Simulation summary

aqueous cleavage of the Si-O bond of Si(CH2NH2)(OH)2-OSiH3 (a cluster model of a low-k film or a silane's monolayer) by OH⁻, 3 extra explicit H2O, [etchant] = 1 M, associative alternative to the lowest pathway found
functional: LC-ωPBE-D3(BJ)/SMD//B3LYP-D4
remark: this method missed its lab check
Gibbs energy barrier at 25 °C (largest rise from the reactants or any minimum reached first): 69.8 kJ/mol

Si-O bond breaking by HF₂⁻ in the water-solvated Si(CH₃)₂(OH)-OH cluster model of a low-permittivity organosilicate, with 3 extra explicit water molecules and 1 M etchant, via an associative route
functional: DLPNO-CCSD(T)/CBS//B3LYP-D4 plus ωB97M-V/SMD solvation
remark: this method missed its lab check
Gibbs energy barrier at 25 °C (largest rise from the reactants or any minimum reached first): 65.4 kJ/mol
log10 of the Eyring rate per bond in s⁻¹ (25 °C, 1 mol/L of etchant): 1.3